RbInO2 (space group R-3m) / DFT (r2SCAN) / calculated lowest direct band-gap energy E_dir: 2.946 eV
CsAgMgTe2 (space group I-4m2), +3% uniaxial strain along [100], other dimensions held / r2SCAN+rVV10 / calculated lowest direct band-gap energy E_dir: 2.064 eV
Pb4ZnS3Se2 (space group I4mm) / DFT-LDA (remark: doubtful: the gap is so narrow that the bands may be crossed or inverted) / calculated lowest direct band-gap energy E_dir: 0.607 eV
hexagonal-diamond Ge (space group P63/mmc) / hybrid DFT (HSE06) / calculated lowest direct band-gap energy E_dir: 0.447 eV
Fr2NbSeI5 (space group I4mm), on the lattice of Fr2NbSeBr5 / DFT (r2SCAN) / calculated lowest direct band-gap energy E_dir: 0.648 eV
ordered GaSb0.2As0.8 (space group I-4m2) / HISS / calculated lowest direct band-gap energy E_dir: 1.410 eV / direction-averaged hole mass mh (harmonic mean): 0.156 m_0
zincblende CdTe / MN15 / calculated lowest direct band-gap energy E_dir: 2.412 eV [experimental value: band gap = 1.44 eV (cubic, direct)]
CsNaSeF6 (space group P312), -1% biaxial strain in the (0001) plane / r2SCAN+D3(BJ)-ATM / calculated lowest direct band-gap energy E_dir: 4.946 eV
rhombohedral KNbO3 (space group R3m), -1% biaxial strain in the (0001) plane / r2SCANh / calculated lowest direct band-gap energy E_dir: 4.355 eV
Al3BN2P2 (space group Cm) / HSE03 / calculated lowest direct band-gap energy E_dir: 1.001 eV / direction-averaged hole mass mh (harmonic mean): 0.385 m_0
ScZnAlO4 (space group R3m), +2.4% uniaxial strain along [0001] / hybrid DFT (HSE06) / calculated lowest direct band-gap energy E_dir: 4.908 eV
TiO2 (space group Pmn21), on the lattice of HfO2 / hybrid DFT (HSE06) / calculated lowest direct band-gap energy E_dir: 3.546 eV [experimental value: unstrained TiO2 (anatase, I41/amd): smallest direct gap = 3.5 eV]
Sr2TeCl2 (space group P-3m1) / hybrid DFT (HSE06) / calculated lowest direct band-gap energy E_dir: 4.119 eV
ordered Hf0.5Zr0.5O2 (space group I-4m2), at 5 GPa / hybrid DFT (HSE06) / calculated lowest direct band-gap energy E_dir: 5.787 eV
ScInSe2 (space group P63/mmc), +1% biaxial strain in the (0001) plane / GW (G₀W₀@HSE06) / calculated lowest direct band-gap energy E_dir: 2.204 eV
CdHgSSe (space group Pmm2) / revTPSS (remark: doubtful: the gap is so narrow that the bands may be crossed or inverted) / calculated lowest direct band-gap energy E_dir: 0.104 eV